crystal; symmetry; system; theory; remark; ΔE_sub [eV]
Sn₄ZrS₇Se₃; P3m1; I atom occupying a Se lattice site (I_Se) (site 1 of 3), site fraction 1/9; DFT (r2SCAN); doubtful: it includes the strain energy of another functional's geometry; 0.48